| crystal | system | theory | remark | result |
|---|---|---|---|---|
| non-crystalline Si$_3$N$_4$ with 4.3 surface NH$_2$ and 4.3 surface NH per square nanometer | reaction N-H* + Al(iBu)3 → N-Al(iBu)2* + isobutane (Al(iBu)3 = triisobutylaluminium), at a gas pressure of 10 Pa, in a 2.33 nm² simulation cell | transition-state theory on r2SCAN+rVV10 | this method missed its lab check on sticking probabilities; a lower path may exist; its edge-sharing tetrahedra may be unusually reactive; one patch of a glass that a learned potential made; the slab has a lower form | Arrhenius parameter E$_a$ for the rate constant from the adsorbed state at 250 °C 1.06 eV; log10(A / s⁻¹) for the reaction from the adsorbed state at 250 °C 10.7; lg(k/s⁻¹) for the reaction starting from the adsorbed state, 250 °C 0.5; lg(k$_{rev}$/s⁻¹), T = 250 °C -8.2; log10 of the reactive sticking probability at 250 °C -1.4 |
| amorphous Al$_2$O$_3$ slab terminated by 7.2 F per nm² | reaction Ru(tmm)(CO)3 → Ru(tmm)(CO)2* + CO (Ru(tmm)(CO)3 = tricarbonyl(trimethylenemethane)ruthenium) at a full inhibitor layer of aniline (bound by aniline → aniline*; 0.9 per nm²), at a gas pressure of 10 Pa, in a 1.11 nm² simulation cell | transition-state theory on HSE06-D3(BJ)//r2SCAN+rVV10 | not checked against measurements; an unconfirmed saddle; one patch of a glass that a learned potential made; the slab has a lower form; with estimated vibrations | Arrhenius parameter E$_a$ for the rate constant from the adsorbed state at 250 °C 1.85 eV; lg(k/s⁻¹) for the reaction starting from the adsorbed state, 250 °C -5.0; lg(k$_{rev}$/s⁻¹), T = 250 °C 9.7; log10 of the reactive sticking probability at 250 °C -16.6 |
| amorphous MoO$_3$ with 4.1 OH/nm² (model of the native oxide on Mo) | reaction C4H12NSi* + H2O → C4H13NOSi + H* at a full inhibitor layer of bis(dimethylamino)dimethylsilane (bound by SiMe2(NMe2)2 + H* → SiC4H12N* + C2H7N; 2.0 per nm²), at a gas pressure of 10 Pa, in a 1.46 nm² simulation cell | transition-state theory on HSE06-D3(BJ)//r2SCAN+rVV10 | r2SCAN+rVV10 missed its lab check on layers' densities and losses; from a constrained structure, not a true saddle; one patch of a glass that a learned potential made; with estimated vibrations | Arrhenius parameter E$_a$ for the rate constant from the adsorbed state at 250 °C 0.80 eV; lg(k/s⁻¹) for the reaction starting from the adsorbed state, 250 °C 7.6; log10 of the reactive sticking probability at 250 °C -7.4 |
| pristine W(110) | reaction Ru(tmm)(CO)3 → Ru(tmm)(CO)2* + CO* (Ru(tmm)(CO)3 = tricarbonyl(trimethylenemethane)ruthenium) at a full inhibitor layer of aniline (bound by aniline → C6H6N* + ½ H2; 2.7 per nm²), at a gas pressure of 10 Pa, in a 1.48 nm² simulation cell | transition-state theory on r2SCAN+rVV10 | not checked against measurements; with estimated vibrations | Arrhenius parameter E$_a$ for the rate constant from the adsorbed state at 250 °C 0.09 eV; log10(A / s⁻¹) for the reaction from the adsorbed state at 250 °C 10.4; lg(k/s⁻¹) for the reaction starting from the adsorbed state, 250 °C 9.6; lg(k$_{rev}$/s⁻¹), T = 250 °C 4.2; log10 of the forward rate per site in s⁻¹ at 250 °C, ignoring the reverse reaction 2.1 |
| wurtzite CoO(0001) with 5.7 bridging OH per nm² (a model of cobalt's native oxide) | reaction MoCl5 → MoCl4* + Cl* at a full inhibitor layer of 3-hexyne (bound by hexyne + H* → C6H11*; 2.8 per nm²), 1.40 nm² cell, gas at 10 Pa | transition-state theory on HSE06-D3(BJ)//r2SCAN+rVV10 | not checked against measurements; from a constrained structure, not a true saddle; its electronic state is in doubt; the adsorbed precursor is ionized, so this holds only at about one per cell; with estimated vibrations | Arrhenius parameter E$_a$ for the rate constant from the adsorbed state at 400 °C 1.29 eV; lg(k/s⁻¹) for the reaction starting from the adsorbed state, 400 °C 2.4; log10 of the forward rate per site in s⁻¹ at 400 °C, ignoring the reverse reaction -6.6 |
| hydroxylated wurtzite ZnO(0001) (5.6 bridging OH/nm²) | reaction MoO2Cl2 → MoO2Cl* + Cl* at a full inhibitor layer of (dimethylamino)trimethylsilane (bound by SiMe3(NMe2) + H* → SiC3H9* + C2H7N; 2.8 per nm²), at a gas pressure of 10 Pa, in a 1.44 nm² simulation cell | transition-state theory on rev-vdW-DF2//r2SCAN+rVV10 | not checked against measurements; from a constrained structure, not a true saddle; the polar slab has an unscreened field; the top may be a constrained point on the way into the layer; with estimated vibrations | Arrhenius parameter E$_a$ for the rate constant from the adsorbed state at 400 °C 0.82 eV; lg(k/s⁻¹) for the reaction starting from the adsorbed state, 400 °C 5.0; log10 of the forward rate per site in s⁻¹ at 400 °C, ignoring the reverse reaction -6.5 |
| H-terminated Ru(0001) with one H atom in every fcc hollow | reaction Ru(tmm)(CO)3 → Ru(tmm)(CO)2* + CO* (Ru(tmm)(CO)3 = tricarbonyl(trimethylenemethane)ruthenium), at a gas pressure of 10 Pa, in a 1.01 nm² simulation cell | transition-state theory on r2SCAN+rVV10 | this method missed its lab check on sticking probabilities; another reaction may be faster | Arrhenius parameter E$_a$ for the rate constant from the adsorbed state at 250 °C 1.36 eV; log10(A / s⁻¹) for the reaction from the adsorbed state at 250 °C 12.0; lg(k/s⁻¹) for the reaction starting from the adsorbed state, 250 °C -1.1; lg(k$_{rev}$/s⁻¹), T = 250 °C 1.6; log10 of the forward rate per site in s⁻¹ at 250 °C, ignoring the reverse reaction -9.6 |
| a-HfO$_2$ slab with 6.7 surface OH per nm² | reaction O-H* + ZrCp(NMe2)3 → O-Zr(C5H5)(NMe2)2* + HNMe2 (ZrCp(NMe2)3 = (cyclopentadienyl)tris(dimethylamido)zirconium) at a full inhibitor layer of butanethiol (bound by BuSH + OH* → C4H9S* + H2O; 3.3 per nm²), less one molecule per cell,, at a gas pressure of 10 Pa, in a 1.19 nm² simulation cell | transition-state theory on r2SCAN+rVV10 | not checked against measurements; an unconfirmed saddle; one patch of a glass that a learned potential made; with estimated vibrations | Arrhenius parameter E$_a$ for the rate constant from the adsorbed state at 250 °C 0.33 eV; log10(A / s⁻¹) for the reaction from the adsorbed state at 250 °C 10.4; lg(k/s⁻¹) for the reaction starting from the adsorbed state, 250 °C 7.2; lg(k$_{rev}$/s⁻¹), T = 250 °C 6.7; log10 of the reactive sticking probability at 250 °C -3.2 |